HSEsol gives RhIrW2 (100) [I4/mmm] (7.7 Å thick) (remark: doubtful: it includes the strain energy of another functional's geometry) a surface energy per unit area of 3.92 J/m^2. DFT (r2SCAN) gives ZnNi2Co (10-10) [R-3m] (3.6 Å thick) an electronic density of states near the Fermi level (within about 0.2 eV) of 0.707 states/eV per atom, a spin polarisation in the vicinity of the Fermi level of -53.06 % and a largest local spin magnetic moment μ_spin of 2.212 μB. PBEsol+SOC predicts that a (0001) film of Ru4Co (about 11 Å thick ({111} on the underlying cubic axes), with Fe for the outermost Ru) has an electronic density of states near the Fermi level (within about 0.2 eV) of 1.764 states/eV per atom, a largest local spin magnetic moment μ_spin of 2.472 μB and a magnitude of the largest atomic orbital magnetic moment of 0.089 μB. HISS gives ZnYAsO [R-3m] a CBM effective mass of 0.35 m_e. r2SCAN+rVV10 predicts that neutral Va(B) in CuB2SnO6 [P-1] (supercell size: 30 atoms) has a calculated largest energy gap near the Fermi level of 1.472 eV and a calculated gap between the highest occupied and lowest unoccupied levels of 0.155 eV. OFR2 gives InAg6SrBa [P3m1] an electronic density of states near the Fermi level (within about 0.4 eV) of 0.414 states/eV per atom and a mixing energy relative to Sr2Ag6In and Ba2Ag6In in the P-3m1 structure of 2.499 meV per atom. DFT-PBEsol gives InGaAl4P2Sb4 [Cm] (remark: doubtful) a ⟨ε∞⟩ of 12.39 and a long-wavelength refractive index n∞ averaged over polarisation directions of 3.521. hybrid DFT (HSE06) predicts that CuMoNb2 [P4/mmm] has an electronic density of states near the Fermi level (within about 0.4 eV) of 0.611 states/eV per atom. vdW-DF3-opt2 gives Cd(Sr) in K2NiF4-type distrontium titanate (substituted fraction x = 1/10) (remark: doubtful: it includes the strain energy of another functional's geometry) a substitution energy of 4.84 eV. AM05 predicts that Sb substituting for Bi in Bi4Si3O12 [I-43d] (1 in 8) (remark: doubtful: it includes the strain energy of another functional's geometry) has a substitution energy of 0.03 eV. r2SCAN+rVV10 predicts that Ta2TiGe3Si3 (001) [C2] (6.7 Å thick) has a work function Φ of 4.40 eV. DFT (r2SCAN) predicts that NiZn4P7 [P1] (distant dopant pair) has an a of 7.224 Å, a b lattice parameter of 7.500 Å, a cell parameter along the c axis of 8.596 Å and a minimum Ni–Ni separation of 2.891 Å. DFT (r2SCAN) gives Rb substituting for Ba in Ba2LaRuO6 [R-3] (1 in 6) (remark: not the ground state) an a of 6.073 Å, a cell parameter along the c axis of 14.73 Å, a ⟨d⟩ from the doped site to its 9 NNs of 3.047 Å and a relative change in volume per atom of -0.075 %. DFT-PBEsol gives a neutral Te vacancy (4-fold site) in ScAgTe2 [R3m] (28-atom cell) a calculated largest energy gap near the Fermi level of 0.423 eV and a calculated gap between the highest occupied and lowest unoccupied levels of 0.423 eV. PBEsol+D3(BJ) gives Sb substituting for S (site 3 of 4) in MgZn4S4Te [R3m] (1 in 16) a calculated largest energy gap near the Fermi level of 0.620 eV and a calculated gap between the highest occupied and lowest unoccupied levels of 0.000 eV. DFT-PBEsol gives neutral Se(Tl) (8-fold site) in Tl2SiSe3 [P-1] (supercell size: 36 atoms) (remark: doubtful) a net magnetic moment of the simulation cell (spin only) of 0.333 μB and a largest local spin magnetic moment μ_spin of 0.093 μB.